DFT results

Formula & System & Theory & Remark & Result \\
\hline
bare (0001)-oriented β-Si$_3$N$_4$ surface & Si atom (bonded to 2 H and 2 N, and to N of the surface) of intact adsorbed SiH2(NEt2)2, coverage 0.67 per nm² & r2SCAN+rVV10 & the surface is metastable, as it has a lower form; partly dissociated, with a bond stretched by over 18%; at best metastable, as a reacted form is lower & Si-H bond distance 1.47 Å; minimum bond distance r$_{min}$(Si–N) 1.93 Å; Si-N bond length (max) 2.13 Å; distance from adsorbate Si to the bonded surface N atom 1.76 Å; height above the topmost non-hydrogen atom of the adsorbate-free surface 1.4 Å \\
germanium (100) surface in the 2×1 reconstruction with one hydrogen atom bonded to each dimer atom & Si atom (in C4H13N2Si; bonded to H and 2 N, and to Ge of the surface) of the adsorbed product of the step Ge-H* + SiH(NMe2)3 → Ge-SiH(NMe2)2* + HNMe2, coverage 0.78 per nm² & r2SCAN+rVV10 & the product may have lower forms & Si-H bond distance 1.48 Å; Si-N bond distance 1.72 Å; distance from adsorbate Si to the bonded surface Ge atom 2.39 Å; height above the topmost non-hydrogen atom of the adsorbate-free surface 2.4 Å \\
hydroxylated (0001) surface of hexagonal La$_2$O$_3$ with 10.0 OH groups per nm² & Si atom (in SiH2; bonded to 2 H, and to 2 O of the surface) of reacted SiH2Cl2 (split into SiH2 (on O) and 2 × Cl (on La)), coverage 0.83 per nm² & r2SCAN+rVV10 & one of several forms of this termination; the surface is metastable, as it has a lower form; other products may be lower & Si-H bond distance 1.48 Å; distance from adsorbate Si to the bonded surface O atom 1.66 Å; height above the topmost non-hydrogen atom of the adsorbate-free surface 1.3 Å \\
Si$_{0.5}$Ge$_{0.5}$(100)-2×1 with 1 ML of Cl (one on every dimer atom) & Si atom (in H8NSi3; bonded to 3 H and N; one of 2 alike) of reacted trisilylamine (split into ClH8NSi3 (with Cl from the slab, with no bond to the surface) and H (on Ge)), coverage 0.82 per nm² & r2SCAN+rVV10 & one random arrangement of the alloy; other products may be lower & Si-H bond distance 1.48 Å; Si-N bond distance 1.74 Å; height above the topmost non-hydrogen atom of the adsorbate-free surface 2.7 Å \\
hydroxylated anatase TiO$_2$(001) surface (4.7 terminal OH/nm²) & Si atom (in C4H12NSi; bonded to 2 H and N, and to O of the surface) of the adsorbed product of the step O-H* + SiH2(NEt2)2 → O-SiH2(NEt2)* + HNEt2, coverage 0.78 per nm² & r2SCAN+rVV10 & the real surface's full reconstruction is left out; the product may have lower forms & Si-H bond distance 1.48 Å; Si-N bond distance 1.69 Å; distance from adsorbate Si to the bonded surface O atom 1.68 Å; height above the topmost non-hydrogen atom of the adsorbate-free surface 1.7 Å \\
silicon (100) surface in the 2×1 reconstruction with one hydrogen atom bonded to each dimer atom & surface Si atom (bonded to H and 3 Si, and to Ni of the adsorbate; 0.2 Å below the adsorbate-free surface's top heavy atom) beside the adsorbed product of the step Si-H* + Ni(iPr-amd)2 → Si-Ni(iPr-amd)* + HiPr-amd (iPr-amd = N,N'-diisopropylacetamidinato), coverage 0.85 per nm² & r2SCAN+rVV10 & the product may have lower forms & Si-H bond distance 1.60 Å; minimum Si–Si bond length 2.32 Å; max. Si-Si bond distance 2.33 Å; interatomic distance of the Si-Ni bond (substrate to adsorbate) 2.37 Å \\